At the r²SCAN level, Cu6AgGa6 (Immm) shows a D(E_F) of 0.28 per eV per atom.
According to r²SCAN+U, lanthanum cerium titanium oxide (LaCeTi2O6) (Pmn21) has an energy above the ground-state hull of 1 meV/atom and a mass density of 6.23 g/cm^3.
According to r²SCAN, CaNi2GeP (I4mm) has an avg. Im ε_inter for λ from 800 to 2500 nm of 21.
According to r²SCAN, intermetallic AgGa3 (Pm-3m) has a D(E_F) of 0.41 per eV per atom.
At the r²SCAN level, Heusler YPd2Pb shows a number of 6p electrons per lead atom in filled states of 2.9 and an occupied Pb 6p band center relative to the Fermi level of -2.94 eV.
At the r²SCAN+rVV10 level, GaSeF (Pnnm) shows a hole density-of-states effective mass of 2.6 mₑ, a valence-band effective DOS at 300 K of 1.1e+20 cm⁻³ and an energy separation between the two highest valence bands of 0.05 eV.
At the r²SCAN level, Ag2Cu2TeO6 (C2/m) shows an electron DOS mass m_de of 6.8 mₑ, an effective density of states in the conduction band at 300 K of 4.4e+20 cm⁻³, a separation between the lowest conduction band and the next one of the same spin of 0.10 eV, a valence-band hole effective mass of 2.0 mₑ, a hole density-of-states effective mass of 2.3 mₑ and a valence-band effective DOS at 300 K of 8.8e+19 cm⁻³.
At the r²SCAN level, Ti2Pd4Zn3 (C2/m) shows a volume per atom of 15 Å3/atom.